Calculated properties

HSE06 on r2SCAN geometries run on non-crystalline InGaZnO4, O atom (bonded to 1 In and 2 Ga at 1.86 to 2.16 Å), quenched structure 3, no defects (remark: such values missed their lab check; a learned potential made the glass) finished: quadrupole coupling C_Q of ¹⁷O = 5.75 MHz
LAK on r2SCAN geometries run on amorphous In-Ga-Zn oxide (In:Ga:Zn = 5:1:3), O atom (bonded to 3 In and 1 Zn at 1.86 to 2.23 Å), defect-free, quenched sample 1 (remark: such values missed their lab check; a learned potential made the glass) finished: quadrupole coupling C_Q of ¹⁷O = -1.63 MHz
r2SCAN with semicore states run on amorphous 2:2:1 indium-gallium-zinc oxide, O atom (bonded to 2 In and 2 Zn at 1.96 to 2.24 Å), quenched structure 8, no defects (remark: such values missed their lab check; a learned potential made the glass) finished: quadrupole coupling C_Q of ¹⁷O = 2.80 MHz